Within DFT-r2SCAN, Fe₂P₂O₇ (space group C2/m) is found to have a magnetization M of 0.73 μB per atom. Within DFT-PBEsol, L12 FeCu3 (space group Pm-3m) (remark: not the ground state) is found to have a magnetization M of 0.65 μB per atom. CuSiO₃ (space group Pmma) was studied in r²SCAN+D3(BJ) (remark: not the ground state), where its magnetization M equals 0.20 μB per atom. Within LDA+SOC, Mg₂Ti₃ (space group R3̄m) (biaxial ε_∥ = -0.8%, (0001) plane) is found to have a magnetization M of 0.35 μB per atom. Within DFT-PBEsol, InMnAgS₃ (space group P1) (biaxial ε_∥ = -1%, (001) plane) is found to have a magnetization M of 0.00 μB per atom. Within DFT-PBEsol, TiHfW2N4 (space group Pmm2) is found to have a magnetization M of 0.03 μB per atom. Within DFT-HSE06, Ga₂Au₂GdSr (space group P3̄m1) is found to have a magnetization M of 1.21 μB per atom. Within HSEsol, Al₂PdIr₂FeTi₂ (space group P4̄m2) is found to have a magnetization M of 0.11 μB per atom.